Calculated properties

DD-r2SCAN gives an As vacancy in B3 aluminium arsenide (M_tot = 1 μ_B at q = 0, M_tot = 0 μ_B at q = -1) (remark: one charge is never the lowest (negative U)) a mass-weighted atomic displacement between the relaxed 0 and -1 charge states of 3.88 amu^½ Å and a peak atomic displacement for the 0/-1 charge-state pair of 0.26 Å.

rev-vdW-DF2 gives atomic H on MeCp-precovered (1.7 nm⁻²) Rh(211) (supercell area of 1.78 nm²) (remark: the layer has a lower arrangement that the search missed) a q_Bader(ads) of -0.20 e, an adsorbate-induced work function change of 0.05 eV and an ω_max of the adsorbate (harmonic) of 1288 cm⁻¹.

a mean-field microkinetic model on optB88-vdW//rev-vdW-DF2 (worse than guessing on published processes) predicts that the CpIr(CO)2/purge/O2/purge sequence for thermal Ir ALD on Ir(100) (doses: 10 Pa for 2 s then 100 Pa for 10 s, with 5 s purges) (remark: this model missed its lab check; the precursor already loosens a ligand as it lands; the model has no sink for the precursor's carbon, so any that stays limits growth) has a minimum temperature of the ALD window, scanned from 50 to 400 °C of 75 °C.

r2SCAN+rVV10 predicts that sphalerite-structure AlN:(In,Gd) with 12.5 at.% In and 12.5 at.% Gd relative to all cations (σ = 0, single SQS configuration, Al36In6Gd6N48) has a mean Bader charge on Al atoms of 2.48 e, a mean Bader charge on Gd atoms of 1.85 e, a mean Bader charge on In atoms of 1.48 e and a mean Bader charge on N atoms of -2.28 e.

transition-state theory on RPBE with r2SCAN+rVV10's prefactor predicts that a lone Pt ad-atom on Ag(110) (remark: the same calculation in r2SCAN+rVV10 missed its lab check on barriers; the adatom is metastable, as it's lower once it enters or rearranges the surface) has a hopping rate per path in the second easiest direction at 25 °C of 6.1e-15 s⁻¹, a hopping rate per path in the second easiest direction at 100 °C of 1.3e-09 s⁻¹, a hopping rate per path in the second easiest direction at 250 °C of 0.0015 s⁻¹ and a hopping rate per path in the second easiest direction at 400 °C of 3.5 s⁻¹.

HSE06 on r2SCAN geometries predicts that an H on metal at an O vacancy holding one H (charge +1) in amorphous oxide with a metal composition of In:Ga:Zn = 1:4:1 (remark: such values missed their lab check, which had only other elements; a learned potential made the glass; some sites include a lasting rearrangement of the glass) has a magnitude of the ²H NQCC C_Q, 24-site average of 0.075 MHz, a ²H quadrupole coupling e²qQ/h (C_Q), smallest magnitude among 24 sites of 0.040 MHz, a magnitude of the ²H NQCC C_Q, highest of 24 sites of 0.113 MHz, a SD (1σ) of abs(C_Q) for ²H over 24 sites of 0.014 MHz, a ²H NQCC magnitude abs(C_Q), averaged over the 6 sites where it is bonded to 1 Ga of 0.073 MHz and a ²H NQCC magnitude abs(C_Q), averaged over the 10 sites where it is bonded to 2 Ga of 0.079 MHz.

PBEsol (partly with r2SCAN force constants) + T-matrix and Boltzmann transport predicts that a substitutional B impurity at the O site in bixbyite diindium trioxide in Ia-3 (charge state +5, off-site B (interstitial–vacancy-like), free-carrier scattering neglected, defect concentration 1×10²⁰ cm⁻³) (remark: the same calculation in r2SCAN missed its lab check on dopants that give free carriers; the defect's scattering is probably a little low) has a relative decrease in lattice thermal conductivity κ_L at 300 K of 37 % and a defect contribution to the thermal resistivity at 300 K of 45 m K/kW.

r2SCAN gives Cd migration by the vacancy mechanism in OsAl in Pm-3m (on Os's site, paired with a vacancy of Os, rich limits set by the pure elements or spontaneous vacancies, ignoring other compounds) (remark: this method missed its lab check; an upper bound; diffusion in real samples may be far faster) an activation energy of diffusion with equilibrium vacancies, Os-rich of 4.25 eV and an activation energy of diffusion with equilibrium vacancies, Al-rich of 3.36 eV.

HSE06 on r2SCAN geometries gives a Zn atom (bonded to 3 O and 1 H; to 4 O without the defect; 1.72 Å from the defect) at an O vacancy holding two H (charge +2; as one H on metal and a hydroxyl; the missing O was bonded to 4 Zn; nearest metals Zn at 1.7 Å, Zn at 2.0 Å, Zn at 2.2 Å, Zn at 2.6 Å and In at 3.1 Å) in a-In-Zn-O (cation ratio In:Zn = 1:5) (remark: such values missed their lab check; a learned potential made the glass; includes a lasting rearrangement of the glass) a C_Q(⁶⁷Zn) of 18.4 MHz.

LAK ΔSCF on r2SCAN geometries predicts that an O atom (of a hydroxyl; neighbours In at 2.22 Å (which has 5 O), Ga at 2.22 Å (6 O), In at 2.43 Å (6 O); H at 0.971 Å; 0.97 Å from the defect) at interstitial H (charge +1; as a hydroxyl; nearest metals In at 2.6 Å, Ga at 2.6 Å, In at 2.7 Å, In at 2.8 Å and In at 3.5 Å) in a-In-Ga-O (cation ratio In:Ga = 2:1) (remark: a learned potential made the glass; without the cell's charged background, about 0.2 eV higher per unit of positive charge) has an E_B(O 1s) − ⟨E_B(O 1s, defect-free film)⟩ of 1.80 eV.

r2SCAN on HSE06 geometries gives Be on Si's site in diamond cubic Si in Fd-3m (charge -1, spin 1/2, about Cs symmetry, nucleus: Si with 4 Si at 2.36 to 2.37 Å, 3.91 Å from the atom with the most spin) (remark: probably depends on the cell's size; the isotropic part lacks core polarization) a ²⁹Si isotropic hyperfine coupling constant of -8.35 MHz and a b(²⁹Si) (A∥ = a + 2b) of -3.48 MHz.

PBEsol ΔSCF on r2SCAN+rVV10 geometries predicts that a C atom (in C9H21O3Ti; bonded to H, O and 2 C; one of 3 alike) of the adsorbed product of the step O-H* + Ti(OiPr)4 → O-Ti(OiPr)3* + iPrOH on amorphous HfO2 with 6.7 OH per nm² (coverage 0.84 per nm²) (remark: its lab check passed, but had no case like this; one small patch, and a learned potential made the glass; the product may have lower forms) has an E_B(C 1s) (adsorbate-free surface E_vac = 0, calibrated to one experimental line) of 290.77 eV.

r2SCAN+rVV10//rev-vdW-DF2 gives Mo(NH3)P(PF3)_ads → MoP(PF3)_ads + NH3_ads on Mo2N(001) (β phase, Mo/N surface termination) (remark: the same calculation in rev-vdW-DF2 missed its lab check) an energy barrier for the surface reaction from the adsorbed initial state of 0.72 eV.

HSE06 predicts that interstitial Ar in alpha-quartz germanium(IV) oxide (μ_i = μ_i(pure element) for every species) (remark: a lower state may be missing; the guest may have taken a host atom's site; not checked against measurements) has a defect formation energy at the valence band maximum (q = +2) of 0.50 eV.

r2SCAN on HSE06 geometries predicts that an O vacancy paired with a substitutional Zn impurity at the Al site in corundum (aluminum(III) oxide) (charge +2, spin 1/2, about C1 symmetry, nucleus: Al with 6 O at 1.84 to 2.00 Å, 1.87 Å from the atom with the most spin) has a ²⁷Al C_Q of 2.27 MHz and a net unpaired spin inside the atomic Voronoi polyhedron of -0.002 electrons.

r2SCAN+rVV10 predicts that ferroelectric t-KNbO3(001) (P4mm) between (001)-oriented iron plates with no voltage across them (film: 17 cation layers, termination: KO, electrodes: Fe (bcc) strained to the film, model: abrupt single-domain) (remark: the same calculation in HSE06 missed its lab check; sensitive to the k-mesh; carriers spilled into the film in r2SCAN+rVV10, so barriers and fields reflect a pinned band edge, not the interface) has a Schottky barrier for electrons Φ_Bn (P away from the contact) of 0.37 eV, an n-type Schottky barrier with polarisation pointing towards the interface of -0.48 eV, an E_F − E_V at the interface that the polarisation points away from of 1.60 eV and a φ_Bp at the interface where P points from the film into the electrode of 2.45 eV.

r2SCAN+rVV10 predicts that Mg-substituted m-phase Hf0.75Zr0.25O2 (P21/c) with a Mg cation fraction of 3.12% and a compensating O-vacancy fraction of 1.56% (σ = 0, single SQS configuration, Hf23Zr8MgO63) (remark: not checked against measurements) has a minimum pseudocubic lattice parameter of 5.109 Å, a median of the three pseudocubic lattice parameters of 5.179 Å and a length of the longest pseudocubic cell edge of 5.277 Å.

RPBE on rescaled rev-vdW-DF2 geometries gives Al/Rh-terminated RhAl(110) with one Rh atom 2.3 Å below the surface replaced by Sc (remark: the same calculation in rev-vdW-DF2 missed its lab check on pure metals) a substitution energy E_sub (Sc on the Rh site, elemental solid reference states) of 1.41 eV and a segregation energy ΔE_seg referenced to a like site 4.3 Å beneath the surface (negative values favour this site) of -0.89 eV.

one-shot HSE06 on r2SCAN+rVV10 orbitals and geometries predicts that a free-standing (101)-oriented anatase TiO2 film (I41/amd, 6 cation layers thick) (2×1 cell, bare, doped with 2 N for O and 1 O vacancy per 39 Å² cell, dopants in the middle layers) (remark: not checked against measurements; the k-mesh can miss a band edge) has an ionization energy of the surface with the higher vacuum level of 7.73 eV and an IP (surface with the lower vacuum level) of 7.67 eV.

r2SCAN+rVV10//rev-vdW-DF2 gives the dissociation of adsorbed HCOOH into adsorbed HCOO and H on (CH3)3CN-precovered Mo(110) (1.7 (CH3)3CN per nm²) (supercell area of 1.75 nm²) (remark: not checked against measurements) a ΔE_r (each adsorbed species calculated separately) of -1.39 eV.

r2SCAN+rVV10 predicts that initially bare ZrN(100) after substitution of 2.4 N/nm² by O (0.84 nm² supercell) (remark: from a provisional projection) has a mean O-Zr ICOHP for added O bonded to 5 Zr of -2.49 eV and a mean oxygen–zirconium bond order (ICOBI) for added oxygen bound to 5 Zr of 0.32.

r2SCAN predicts that interstitial O in amorphous Ga-Zn oxide (Ga:Zn = 2:1) (charge -1, with O bonded to Ga at 1.96 Å, Zn at 2.00 Å, Ga at 2.11 Å, Zn at 2.38 Å) (remark: a learned potential made the glass) has a net charge on that O (Bader partitioning) of -1.15 e.

RPBE predicts that an ordered alloy with N substituting for 1 of 8 P atoms in indium monophosphide (InP) in F-43m (cell formula In8P7N, SG F-43m, charge 0) has an average lattice constant a (per host unit cell) of 5.905 Å.

HSE06 on r2SCAN+rVV10 geometries gives wurtzite-structure GaN containing 12.5 at.% strontium and 12.5 at.% zirconium relative to total cations (0 GPa, one Ga36Sr6Zr6N48 quasirandom supercell, spatially uniform +P to −P switching through P6_3/mmc) (remark: not checked against measurements) a polarization switching barrier of 330.4 meV per formula unit.

r2SCAN+rVV10//rev-vdW-DF2 gives the reaction W((CH3)3CN)* → W(CH3C(CH2)(CH3)N)* + H* on W(110) (remark: the same calculation in rev-vdW-DF2 missed its lab check; a bond is so stretched that an adsorbate may be little more than its pieces; a ligand is bound by another atom than usual; the barrier may be too low, as DFT didn't follow the whole path) an energy barrier for the surface reaction from the adsorbed initial state of 0.70 eV.

r2SCAN+rVV10 gives an individual iridium atom adsorbed on the (111) surface of gold under an equibiaxial compressive strain of 3% (remark: functionals disagree on its spin) a distance to the closest Au atom at the transition state for the easiest surface hop of 2.59 Å, a saddle-point height over the outermost atom of the clean surface, lowest-energy hopping path of 1.90 Å, a Bader charge in the transition state (TS) of the easiest hop of 0.05 e and an abs(μ_spin) on the adatom (Hirshfeld, easiest-hop saddle) of 1.56 Bohr magnetons.

harmonic transition-state theory on RPBE//rev-vdW-DF2 gives the reaction SiH3Cl* → SiH3* + Cl* on Ni/Si-terminated NiSi(111) precovered with 6.9 Cl per nm² (supercell area of 1.16 nm²) (remark: the surface itself rearranges; the layer rearranges into a higher form than its reference, and a lower one may exist; DFT didn't follow the whole path; the reactant is unbound in this method, so this means little) a log10 of the forward rate coefficient in s⁻¹ at 200 °C of -13.9, a log10 of the forward rate coefficient in s⁻¹ at 300 °C of -9.7 and a log10 of the forward rate coefficient in s⁻¹ at 400 °C of -6.8.

r2SCAN predicts that Si on C's site near the interface of SiO2 on 4H-SiC(11-20) (0.5 Å into the 4H-SiC from interface 1, at a site bonded to 4 Si, Fermi level at the VBM of 4H-SiC, against Si and graphite) (remark: one site in one model; not checked against measurements) has a defect formation energy E_f for q = +2 of 2.87 eV and a defect formation energy E_f for q = 0 of 3.66 eV.

HSE06 gives V_O + H near the interface of m-HfO2(001) on amorphous SiO2 (1.5 Å from interface 1, on the monoclinic HfO2 side) (remark: one site in one model; a metastable level; the defect moves or rebonds away from this site; includes a wider rearrangement of the stack; this method missed its lab check) a trap energy above the monoclinic HfO2 valence band, 0/-1 transition of 4.49 eV.

harmonic transition-state theory on r2SCAN+rVV10//rev-vdW-DF2 predicts that dissociation of adsorbed Al(N(CH3)2)2(Cp) into Al(N(CH3)2)2 and Cp, both adsorbed, on Al-terminated Ni2Al3(10-11) (remark: the same calculation in rev-vdW-DF2 missed its lab check on barriers) has a base-10 logarithm of the per-site reverse rate constant in s⁻¹ at 300 °C and unit coverages of 5.3 and a log10 of the reaction probability per incident gas molecule at 300 °C of 0.0.

HSE06 ΔSCF on r2SCAN geometries predicts that Ca on Zr's site next to F on O's site in monoclinic ZrO2 in P21/c (charge -1, on the O site with 3 Zr at 2.05 to 2.16 Å, atom: Ca with 6 O at 2.20 to 2.39 Å and 1 F at 2.24 Å, part of the defect) (remark: such values missed their lab check, which had only other elements) has a Ca 2p core-level binding energy shift relative to substitutional Ca on the Zr site in charge state -2 of 0.47 eV.

DD-r2SCAN gives a vacancy of Si next to interstitial H in zinc-blende SiGe in F-43m (an ordered alloy, net spin 1 μB at charge 0 and 2 μB at charge -1) (remark: the spin is unsure; such values missed their lab check) an E_rel (q = 0, from the q = -1 geometry) of 0.12 eV, a Huang–Rhys factor in charge state 0, starting from the geometry of charge state -1 of 12, an effective mode energy in charge state 0, one-dimensional 0/-1 configuration coordinate of 10 meV, an E_rel (q = -1, from the q = 0 geometry) of 0.13 eV, a Huang–Rhys factor in charge state -1, starting from the geometry of charge state 0 of 13 and an effective mode energy in charge state -1, one-dimensional 0/-1 configuration coordinate of 10 meV.